H-terminated Si(110) (apart from the reaction site), band of the Si-H stretch of SiH2 bonded to Cl and Ge (2 modes per cell) at the reacting site before the step SiH2Cl* → SiH* + HCl(g) (at two bonded surface atoms (Ge-SiH2Cl and Ge-H)), supercell cross-section 1.3 nm² by GGA-PBEsol => intensity-weighted harmonic frequency ΣI_iω_i/ΣI_i 2150 cm-1